{"formula": "Ti3NbMn4", "sg": "Pmmm, no. 47", "xc": "HSEsol", "mean density of states in a window of roughly ±0.4 eV centred on EF [states/eV per atom]": 0.795}
{"formula": "L12 Pt3Sn", "case": "point defect Au_Pt, 8.33% Au", "xc": "vdW-DF3-opt2", "mean density of states in a window of roughly ±0.4 eV centred on EF [states/eV per atom]": 0.325}
{"formula": "Ir2Si", "sg": "Pnma, no. 62", "case": "point defect Co_Ir (site 1 of 2), 1 in 16", "xc": "optB88-vdW", "mean density of states in a window of roughly ±0.4 eV centred on EF [states/eV per atom]": 0.530}
{"formula": "Mg2Rh", "sg": "P-62m, no. 189", "xc": "rVV10", "mean density of states in a window of roughly ±0.4 eV centred on EF [states/eV per atom]": 0.350}
{"formula": "Sr2Pt4PdGa3", "sg": "P-4m2, no. 115", "case": "point defect Si_Ga (8-fold site), 1 in 12", "xc": "DFT-PBEsol", "mean density of states in a window of roughly ±0.4 eV centred on EF [states/eV per atom]": 0.417}
{"formula": "SrCo2Ga9", "sg": "P6/mmm, no. 191", "case": "point defect Fe_Co, 1 in 4", "xc": "r2SCAN+SOC", "mean density of states in a window of roughly ±0.4 eV centred on EF [states/eV per atom]": 0.227}
{"formula": "Ag5In3", "sg": "Cmmm, no. 65", "xc": "r2SCAN+SOC", "mean density of states in a window of roughly ±0.4 eV centred on EF [states/eV per atom]": 0.299}
{"formula": "Nb3Au", "sg": "Pm-3n", "xc": "HISS", "mean density of states in a window of roughly ±0.4 eV centred on EF [states/eV per atom]": 0.967}
{"formula": "RhIn2", "sg": "I4/mcm", "case": "neutral In-on-Rh antisite, 24-atom cell", "xc": "DFT-PBEsol", "mean density of states in a window of roughly ±0.4 eV centred on EF [states/eV per atom]": 0.473}
{"formula": "ZrNbSn2Se8", "sg": "Pm, no. 6", "xc": "BEEF-vdW", "mean density of states in a window of roughly ±0.4 eV centred on EF [states/eV per atom]": 0.292}
{"formula": "A15 V3Ge", "sg": "Pm-3n, no. 223", "case": "point defect In_V, 1 in 24", "xc": "DFT-PBEsol", "mean density of states in a window of roughly ±0.4 eV centred on EF [states/eV per atom]": 1.002}
{"formula": "Mg4Ta3TiN8", "sg": "R-3m, no. 166", "case": "neutral point defect Ti_Mg (site 1 of 2), 32-atom cell", "xc": "AM05", "mean density of states in a window of roughly ±0.4 eV centred on EF [states/eV per atom]": 0.297}
{"formula": "TaTi3C4", "sg": "Pm-3m, no. 221", "xc": "DFT-HSE06", "mean density of states in a window of roughly ±0.4 eV centred on EF [states/eV per atom]": 0.194}
{"formula": "Si2C", "sg": "P2/m, no. 10", "xc": "SCAN+rVV10", "mean density of states in a window of roughly ±0.4 eV centred on EF [states/eV per atom]": 0.106}
{"formula": "Au2CuSn4", "sg": "C2/m, no. 12", "case": "neutral point defect Sn_i, 28-atom cell", "xc": "DFT-r2SCAN", "mean density of states in a window of roughly ±0.4 eV centred on EF [states/eV per atom]": 0.364}
{"formula": "FePtNi", "sg": "P4mm, no. 99", "xc": "DFT-r2SCAN", "mean density of states in a window of roughly ±0.4 eV centred on EF [states/eV per atom]": 0.869, "spin polarisation in the vicinity of the Fermi level [%]": -60.51, "largest single-site spin moment (m_max) [μB]": 3.139}